Computed values

La2AgZn in No. 25 | r2SCAN meta-GGA | ΔHf: -0.29 eV/atom
Li21Fe4O16 in No. 5 | r2SCAN+U | ΔHf: -1.97 eV/atom
HoB2C2 in No. 127 | r2SCAN meta-GGA | ΔHf: -0.55 eV/atom
Am2TiO4 in No. 139 | r2SCAN+U | ΔHf: -3.22 eV/atom
C9H13N5O6 in No. 2 | r2SCAN+rVV10 | ΔHf: -0.34 eV/atom
YPdAg in No. 63 | r2SCAN meta-GGA | ΔHf: -0.64 eV/atom
RbSr2US5 in No. 71 | r2SCAN+rVV10 | ΔHf: -1.96 eV/atom
Zr2Co3Ga5 in No. 72 | r2SCAN meta-GGA | ΔHf: -0.40 eV/atom
TbRuSi in No. 62 | r2SCAN meta-GGA | ΔHf: -0.88 eV/atom
AuSH in Aem2 | r2SCAN+rVV10 | ΔHf: -0.12 eV/atom
Ba2Sn3Sb in No. 69 | r2SCAN meta-GGA | ΔHf: -0.65 eV/atom
Fe6Ga2B in P-62m | r2SCAN meta-GGA | ΔHf: -0.14 eV/atom
YFe2Ga in No. 51 | r2SCAN meta-GGA | ΔHf: -0.29 eV/atom
Hf4AgN2 in Cmcm | r2SCAN meta-GGA | ΔHf: -1.12 eV/atom
LaY2Pd2Al7 in No. 166 | r2SCAN meta-GGA | ΔHf: -0.75 eV/atom
HfNi15Al4 in No. 123 | r2SCAN meta-GGA | ΔHf: -0.43 eV/atom
NH4F·NH3 in No. 29 | r2SCAN+rVV10 | ΔHf: -0.72 eV/atom
alpha-Tl | r2SCAN meta-GGA | ΔHf: 0.00 eV/atom
LaNiN3 in No. 65 | r2SCAN meta-GGA | ΔHf: -0.60 eV/atom
Mg3(BO3)2 in R-3c | r2SCAN meta-GGA | ΔHf: -2.71 eV/atom
K2Ni2CoO6 in No. 12 | r2SCAN+U | ΔHf: -1.22 eV/atom
Li3Sc2PaS6 in No. 12 | r2SCAN meta-GGA | ΔHf: -1.89 eV/atom
RbH2Cl8 in No. 12 | r2SCAN+rVV10 | ΔHf: -0.70 eV/atom
SrP3N6H in No. 14 | r2SCAN meta-GGA | ΔHf: -0.89 eV/atom